Computed values

- alpha-MnSe (Fm-3m): r2SCAN max. phonon frequency 231 cm-1, highest LO phonon frequency at Γ 231 cm-1, arithmetic mean of the phonon frequencies 126 cm-1, Debye temperature θD from the average phonon frequency 242 K, maximum phonon gap 0 cm-1, zero-point energy 23.4 meV/atom; vs observed: Debye temperature = 360 K (cubic)
- BiB2O4(OH) (P31): r2SCAN (remark: signs depend on the cell's orientation) linear electro-optic coefficient r33 -7.16 pm/V, linear electro-optic coefficient r13 -5.25 pm/V, linear electro-optic coefficient r22 2.23 pm/V, linear electro-optic coefficient r51 -1.40 pm/V, linear electro-optic coefficient r11 -1.04 pm/V, linear electro-optic coefficient r41 0.87 pm/V
- BaCaZnP2 (barium calcium zinc phosphide) (Cmc21, orthorhombic): r²SCAN + spin-orbit coupling (remark: The undoped crystal's own electrons and holes change the coefficient by 10 μV/K or more up to 10¹⁸ per cm³ at 900 K, and the second set's often at heavier doping and lower temperature too. Those values hang on the gap, and on giving electrons and holes the same relaxation time. r2SCAN usually makes a gap too narrow. HSE06 gives these bands a gap of 1.18 eV) Seebeck coefficient Sa of the undoped material at 600 K -503 μV/K, Seebeck coefficient Sa of the undoped material at 900 K -356 μV/K, Sb (undoped, 600 K) -243 μV/K, Sb (undoped, 900 K) -116 μV/K, intrinsic c-axis thermopower at 600 K 367 μV/K, intrinsic c-axis thermopower at 900 K 267 μV/K
- CsAuCl4 (cesium gold chloride) (C2/c, monoclinic), holes: r²SCAN + spin-orbit coupling Seebeck coefficient at 900 K and a carrier concentration of 1e+18 cm⁻³ 810 μV/K, Seebeck coefficient at 900 K and a carrier concentration of 1e+19 cm⁻³ 611 μV/K, Seebeck coefficient at 900 K and a carrier concentration of 1e+20 cm⁻³ 413 μV/K, Seebeck coefficient at 900 K and a carrier concentration of 1e+21 cm⁻³ 214 μV/K